## ordered Cd$_{0.8}$Zn$_{0.2}$Te (Imm2)
MACE-MPA-0 (machine-learned potential) results
remark: without LO-TO splitting
highest phonon wavenumber at q = 0 (without LO–TO splitting): 163 cm⁻¹

## Sr$_{2}$AgAuBi$_{2}$ (P-6m2)
PET-OMAD-S (machine-learned potential) results
remark: without LO-TO splitting
highest phonon wavenumber at q = 0 (without LO–TO splitting): 144 cm⁻¹

## TiMoP$_{2}$ (Imm2)
SevenNet-l3i5 (machine-learned potential) results
remark: without LO-TO splitting
highest phonon wavenumber at q = 0 (without LO–TO splitting): 375 cm⁻¹

## Hf3Zr2N5 (Immm)
DFT (PBEsol) results
remark: without LO-TO splitting
highest phonon wavenumber at q = 0 (without LO–TO splitting): 544 cm⁻¹

## In$_{3}$PAs$_{2}$ (C222$_{1}$)
DFT (PBEsol) results
remark: without LO-TO splitting
highest phonon wavenumber at q = 0 (without LO–TO splitting): 312 cm⁻¹

## KTiPBr (R3m)
PET-OMat-S (machine-learned potential) results
remark: without LO-TO splitting
highest phonon wavenumber at q = 0 (without LO–TO splitting): 282 cm⁻¹

## SrPbCuO$_{3}$ (Imm2)
MACE-MPA-0 (machine-learned potential) results
remark: without LO-TO splitting
highest phonon wavenumber at q = 0 (without LO–TO splitting): 470 cm⁻¹

## SnZnSe$_{2}$ (R3m)
SevenNet-0+D3(BJ) (machine-learned potential) results
remark: without LO-TO splitting
highest phonon wavenumber at q = 0 (without LO–TO splitting): 233 cm⁻¹

## HfZr$_{2}$N$_{3}$ (P-3m1)
PET-OMAD-S (machine-learned potential) results
remark: without LO-TO splitting
highest phonon wavenumber at q = 0 (without LO–TO splitting): 551 cm⁻¹

## CoNi$_{2}$Cu (P4mm)
PET-OMat-S (machine-learned potential) results
remark: without LO-TO splitting
highest phonon wavenumber at q = 0 (without LO–TO splitting): 283 cm⁻¹

## In$_{3}$PAsSb (Imm2)
PET-MAD-S 1.6 (machine-learned potential) results
remark: without LO-TO splitting
highest phonon wavenumber at q = 0 (without LO–TO splitting): 288 cm⁻¹

## SnPtSSe$_{3}$ (C2/m)
rev-vdW-DF2 results
remark: without LO-TO splitting
highest phonon wavenumber at q = 0 (without LO–TO splitting): 297 cm⁻¹

## VCrPt$_{4}$ (C2/m)
MACE-MPA-0 (machine-learned potential) results
remark: not the ground state; without LO-TO splitting
highest phonon wavenumber at q = 0 (without LO–TO splitting): 241 cm⁻¹

## Ti2NbN3 (I4/mmm)
PET-OMAD-S (machine-learned potential) results
remark: without LO-TO splitting
highest phonon wavenumber at q = 0 (without LO–TO splitting): 593 cm⁻¹

## MnFe$_{2}$Co (P4mm)
DFT (PBEsol) results
remark: without LO-TO splitting
highest phonon wavenumber at q = 0 (without LO–TO splitting): 307 cm⁻¹

## ordered Ge$_{0.5}$SiSn$_{0.5}$C (P3m1)
PET-OMat-S (machine-learned potential) results
remark: without LO-TO splitting
highest phonon wavenumber at q = 0 (without LO–TO splitting): 764 cm⁻¹

## Co3Ni (P4/mmm)
DFT (PBEsol) results
remark: without LO-TO splitting
highest phonon wavenumber at q = 0 (without LO–TO splitting): 260 cm⁻¹

## NiCu$_{4}$ (C2/m)
PET-OMat-S (machine-learned potential) results
remark: without LO-TO splitting
highest phonon wavenumber at q = 0 (without LO–TO splitting): 254 cm⁻¹

## HfTa$_{2}$Si$_{6}$ (C222)
SevenNet-0 (machine-learned potential) results
remark: without LO-TO splitting
highest phonon wavenumber at q = 0 (without LO–TO splitting): 356 cm⁻¹

## TaNb$_{2}$CN$_{2}$ (Imm2)
PET-OMat-S (machine-learned potential) results
remark: without LO-TO splitting
highest phonon wavenumber at q = 0 (without LO–TO splitting): 712 cm⁻¹

## MnCo$_{3}$ (P4/mmm)
DFT (PBEsol) results
remark: without LO-TO splitting
highest phonon wavenumber at q = 0 (without LO–TO splitting): 269 cm⁻¹

## AgInGe$_{2}$O$_{6}$ (R-3)
DFT (PBEsol) results
remark: without LO-TO splitting
highest phonon wavenumber at q = 0 (without LO–TO splitting): 589 cm⁻¹

## Ti3MoN2 (Imm2)
PET-MAD-S 1.6 (machine-learned potential) results
remark: without LO-TO splitting
highest phonon wavenumber at q = 0 (without LO–TO splitting): 670 cm⁻¹

## GaAlNP (P3m1)
PET-OMAD-S+D3(BJ) (machine-learned potential) results
remark: without LO-TO splitting
highest phonon wavenumber at q = 0 (without LO–TO splitting): 545 cm⁻¹

## CoCu (P6$_{3}$/mmc)
PET-OMat-S (machine-learned potential) results
remark: without LO-TO splitting
highest phonon wavenumber at q = 0 (without LO–TO splitting): 267 cm⁻¹

## CoCuAl (F-43m)
PET-OMat-S (machine-learned potential) results
remark: without LO-TO splitting
highest phonon wavenumber at q = 0 (without LO–TO splitting): 299 cm⁻¹

## NaYBi (I4/mmm)
MACE-MPA-0 (machine-learned potential) results
remark: without LO-TO splitting
highest phonon wavenumber at q = 0 (without LO–TO splitting): 176 cm⁻¹

## Mg$_{2}$SnS$_{3}$ (Immm)
r2SCAN meta-GGA results
remark: without LO-TO splitting
highest phonon wavenumber at q = 0 (without LO–TO splitting): 278 cm⁻¹

## CoAuSi$_{2}$ (Pmn2$_{1}$)
PET-OMat-S (machine-learned potential) results
remark: without LO-TO splitting
highest phonon wavenumber at q = 0 (without LO–TO splitting): 410 cm⁻¹

## ordered In$_{0.4}$Ga$_{0.6}$P (R3m)
DFT (PBEsol) results
remark: without LO-TO splitting
highest phonon wavenumber at q = 0 (without LO–TO splitting): 373 cm⁻¹

## TiRuO4 (I41md)
MACE-MPA-0 (machine-learned potential) results
remark: without LO-TO splitting
highest phonon wavenumber at q = 0 (without LO–TO splitting): 719 cm⁻¹

## RuNiGe$_{2}$ (P2$_{1}$)
SevenNet-l3i5 (machine-learned potential) results
remark: without LO-TO splitting
highest phonon wavenumber at q = 0 (without LO–TO splitting): 280 cm⁻¹